Simulation summary

| Formula | Symmetry | Theory | Remark | Result |
|---|---|---|---|---|
| HfZnPN | No. 166 | HSE06 with spin–orbit coupling | - | S (undoped, 600 K) 165 μV K⁻¹; S (undoped, 900 K) 121 μV K⁻¹ |
| rock salt DyAs | - | r2SCAN with spin–orbit coupling | The undoped crystal's own electrons and holes change the coefficient by 10 μV/K or more up to 10²⁰ per cm³ at 300 K, up to 10²¹ at 600 K and up to 10²¹ at 900 K, and the second set's often at heavier doping and lower temperature too. Those values, of which some even have their sign reversed, hang on the overlap, and on giving electrons and holes the same relaxation time. r2SCAN can close a real gap. In the DFT code and without spin-orbit coupling, HSE06 gives these bands no gap | S (undoped, 300 K) -7 μV K⁻¹; S (undoped, 600 K) -14 μV K⁻¹; S (undoped, 900 K) -19 μV K⁻¹ |
| half-Heusler ScAuSn | No. 216 | HSE06 with spin–orbit coupling | - | S (undoped, 300 K) -21 μV K⁻¹; S (undoped, 600 K) -30 μV K⁻¹; S (undoped, 900 K) -31 μV K⁻¹ |
| CdPo | No. 216 | HSE06 with spin–orbit coupling | - | S (undoped, 300 K) -61 μV K⁻¹; S (undoped, 600 K) -54 μV K⁻¹; S (undoped, 900 K) -49 μV K⁻¹ |
| ordered Mg₀.₅Hg₀.₅Se | No. 31 | HSE06 with spin–orbit coupling | - | S (undoped, 900 K) -513 μV K⁻¹ |
| C₂₀H₁₂FeN₈Pt | No. 2 | r2SCAN with spin–orbit coupling | - | S (undoped, 900 K) 828 μV K⁻¹ |
| CuHg₂AlS₄ | No. 82 | r2SCAN with spin–orbit coupling | The undoped crystal's own electrons and holes change the coefficient by 10 μV/K or more up to 10¹⁹ per cm³ at 600 K and up to 10²⁰ at 900 K, and the second set's often at heavier doping and lower temperature too. Those values, of which some even have their sign reversed, hang on the gap, and on giving electrons and holes the same relaxation time. r2SCAN usually makes a gap too narrow. HSE06 gives these bands a gap of 1.33 eV | S (undoped, 300 K) -665 μV K⁻¹; S (undoped, 600 K) -318 μV K⁻¹; S (undoped, 900 K) -213 μV K⁻¹ |
| Pd2As | Cmc21 | HSE06 with spin–orbit coupling | - | S (undoped, 300 K) -6 μV K⁻¹; S (undoped, 600 K) -4 μV K⁻¹; S (undoped, 900 K) 0 μV K⁻¹ |
| Nb₂O₃ | No. 148 | HSE06 with spin–orbit coupling | The electrons are so heavy that they may hop rather than move in bands, which the calculation assumes | Seebeck coefficient S_a of the undoped material at room temperature 534 μV K⁻¹; Seebeck coefficient S_a of the undoped material at 600 K 315 μV K⁻¹; Seebeck coefficient S_a of the undoped material at 900 K 213 μV K⁻¹; intrinsic S_cc(300 K) 602 μV K⁻¹; intrinsic S_cc(600 K) 362 μV K⁻¹; intrinsic S_cc(900 K) 272 μV K⁻¹ |
| Cu₂CdGeSe₃S | No. 8 | r2SCAN with spin–orbit coupling | The undoped crystal's own electrons and holes change the coefficient by 10 μV/K or more up to 10¹⁹ per cm³ at 600 K and up to 10²⁰ at 900 K, and the second set's often at heavier doping and lower temperature too. Those values, of which some even have their sign reversed, hang on the gap, and on giving electrons and holes the same relaxation time. r2SCAN usually makes a gap too narrow. HSE06 gives these bands a gap of 0.97 eV | S (undoped, 300 K) -366 μV K⁻¹; S (undoped, 600 K) -171 μV K⁻¹; S (undoped, 900 K) -116 μV K⁻¹ |
| Zn2Sn2SbP3 | C2 | HSE06 with spin–orbit coupling | - | thermoelectric power of the undoped crystal along its lowest-resistivity direction at 600 K -160 μV K⁻¹; thermoelectric power of the undoped crystal along its lowest-resistivity direction at 900 K -106 μV K⁻¹; intrinsic thermopower along the second most conductive direction at 600 K -443 μV K⁻¹; intrinsic thermopower along the second most conductive direction at 900 K -264 μV K⁻¹; intrinsic S at T = 600 K along the principal axis with the smallest σ -689 μV K⁻¹; intrinsic S at T = 900 K along the principal axis with the smallest σ -403 μV K⁻¹ |
| BaSrSn | No. 62 | r2SCAN with spin–orbit coupling | The undoped crystal's own electrons and holes change the coefficient by 10 μV/K or more up to 10¹⁹ per cm³ at 600 K and up to 10²⁰ at 900 K, and the second set's often at heavier doping and lower temperature too. Those values, of which some even have their sign reversed, hang on the gap, and on giving electrons and holes the same relaxation time. r2SCAN usually makes a gap too narrow. HSE06 gives these bands a gap of 0.33 eV | S (undoped, 300 K) -85 μV K⁻¹; S (undoped, 600 K) -73 μV K⁻¹; S (undoped, 900 K) -79 μV K⁻¹ |
| Ba₃Si₄ | No. 136 | HSE06 with spin–orbit coupling | - | S (undoped, 300 K) -209 μV K⁻¹; S (undoped, 600 K) -173 μV K⁻¹; S (undoped, 900 K) -180 μV K⁻¹ |
| Al₂GeTe₄ | No. 82 | HSE06 with spin–orbit coupling | - | Seebeck coefficient S_a of the undoped material at 600 K 120 μV K⁻¹; Seebeck coefficient S_a of the undoped material at 900 K 77 μV K⁻¹; intrinsic S_cc(600 K) 79 μV K⁻¹; intrinsic S_cc(900 K) 44 μV K⁻¹ |
| Sc2GeSe4 | Fd-3m | r2SCAN with spin–orbit coupling | The undoped crystal's own electrons and holes change the coefficient by 10 μV/K or more up to 10¹⁸ per cm³ at 600 K and up to 10¹⁹ at 900 K, and the second set's often at heavier doping and lower temperature too. Those values hang on the gap, and on giving electrons and holes the same relaxation time. r2SCAN usually makes a gap too narrow. HSE06 gives these bands a gap of 1.19 eV | S (undoped, 600 K) 145 μV K⁻¹; S (undoped, 900 K) 146 μV K⁻¹ |
| RhSnS | P21/c | r2SCAN with spin–orbit coupling | The undoped crystal's own electrons and holes change the coefficient by 10 μV/K or more up to 10¹⁸ per cm³ at 300 K, up to 10¹⁹ at 600 K and up to 10²⁰ at 900 K, and the second set's often at heavier doping and lower temperature too. Those values hang on the gap, and on giving electrons and holes the same relaxation time. r2SCAN usually makes a gap too narrow. HSE06 gives these bands a gap of 0.53 eV | thermoelectric power of the undoped crystal along its lowest-resistivity direction at room temperature 321 μV K⁻¹; thermoelectric power of the undoped crystal along its lowest-resistivity direction at 600 K 192 μV K⁻¹; thermoelectric power of the undoped crystal along its lowest-resistivity direction at 900 K 140 μV K⁻¹; intrinsic thermopower along the second most conductive direction at room temperature 392 μV K⁻¹; intrinsic thermopower along the second most conductive direction at 600 K 232 μV K⁻¹; intrinsic thermopower along the second most conductive direction at 900 K 165 μV K⁻¹ |
| Ag₂GeTe₂Se | No. 36 | r2SCAN with spin–orbit coupling | The undoped crystal's own electrons and holes change the coefficient by 10 μV/K or more up to 10¹⁸ per cm³ at 300 K, up to 10¹⁹ at 600 K and up to 10²⁰ at 900 K, and the second set's often at heavier doping and lower temperature too. Those values, of which some even have their sign reversed, hang on the gap, and on giving electrons and holes the same relaxation time. r2SCAN usually makes a gap too narrow. HSE06 gives these bands a gap of 0.53 eV | intrinsic S_cc(300 K) -248 μV K⁻¹; intrinsic S_cc(600 K) -137 μV K⁻¹; intrinsic S_cc(900 K) -83 μV K⁻¹ |
| AgCuIn2Te2Se2 | C2 | r2SCAN with spin–orbit coupling | The undoped crystal's own electrons and holes change the coefficient by 10 μV/K or more up to 10¹⁸ per cm³ at 300 K, up to 10¹⁹ at 600 K and up to 10²⁰ at 900 K, and the second set's often at heavier doping and lower temperature too. Those values, of which some even have their sign reversed, hang on the gap, and on giving electrons and holes the same relaxation time. r2SCAN usually makes a gap too narrow. HSE06 gives these bands a gap of 0.65 eV | S (undoped, 300 K) -208 μV K⁻¹; S (undoped, 600 K) -123 μV K⁻¹; S (undoped, 900 K) -98 μV K⁻¹ |
| Ba₄SbPO | No. 107 | HSE06 with spin–orbit coupling | - | Seebeck coefficient S_a of the undoped material at 600 K -167 μV K⁻¹; Seebeck coefficient S_a of the undoped material at 900 K -168 μV K⁻¹; intrinsic S_cc(600 K) -304 μV K⁻¹; intrinsic S_cc(900 K) -245 μV K⁻¹ |
| Ca₂Bi₂Se₅ | No. 164 | r2SCAN with spin–orbit coupling | The undoped crystal's own electrons and holes change the coefficient by 10 μV/K or more up to 10¹⁸ per cm³ at 600 K and up to 10¹⁹ at 900 K, and the second set's often at heavier doping and lower temperature too. Those values, of which some even have their sign reversed, hang on the gap, and on giving electrons and holes the same relaxation time. r2SCAN usually makes a gap too narrow. HSE06 gives these bands a gap of 0.72 eV | S (undoped, 300 K) -279 μV K⁻¹; S (undoped, 600 K) -150 μV K⁻¹; S (undoped, 900 K) -125 μV K⁻¹ |
| wurtzite-stannite Cu₂ZnSnS₄ | - | HSE06 with spin–orbit coupling | - | Seebeck coefficient S_a of the undoped material at 900 K -356 μV K⁻¹; undoped thermopower at 900 K with ∇T along b -483 μV K⁻¹; intrinsic S_cc(900 K) -514 μV K⁻¹ |
| BiRhO3 | Pnma | r2SCAN with spin–orbit coupling | The undoped crystal's own electrons and holes change the coefficient by 10 μV/K or more up to 10¹⁹ per cm³ at 600 K and up to 10²⁰ at 900 K, and the second set's often at heavier doping and lower temperature too. Those values, of which some even have their sign reversed, hang on the gap, and on giving electrons and holes the same relaxation time. r2SCAN usually makes a gap too narrow. HSE06 gives these bands a gap of 1.65 eV | Seebeck coefficient S_a of the undoped material at room temperature -231 μV K⁻¹; Seebeck coefficient S_a of the undoped material at 600 K -176 μV K⁻¹; Seebeck coefficient S_a of the undoped material at 900 K -157 μV K⁻¹; undoped thermopower at room temperature with ∇T along b 540 μV K⁻¹; undoped thermopower at 600 K with ∇T along b 260 μV K⁻¹; undoped thermopower at 900 K with ∇T along b 117 μV K⁻¹ |
| YRh₃Si₂ | No. 74 | r2SCAN with spin–orbit coupling | The undoped crystal's own electrons and holes change the coefficient by 10 μV/K or more up to 10²¹ per cm³ at 300 K, up to 10²¹ at 600 K and up to 10²¹ at 900 K, and the second set's often at heavier doping and lower temperature too. Those values hang on the overlap, and on giving electrons and holes the same relaxation time | S (undoped, 300 K) 9 μV K⁻¹; S (undoped, 600 K) 14 μV K⁻¹; S (undoped, 900 K) 15 μV K⁻¹ |
| Pb₂Te₃ | No. 15 | HSE06 with spin–orbit coupling | - | intrinsic S at room temperature along the principal axis with the smallest σ -445 μV K⁻¹; intrinsic S at T = 600 K along the principal axis with the smallest σ -179 μV K⁻¹; intrinsic S at T = 900 K along the principal axis with the smallest σ -92 μV K⁻¹ |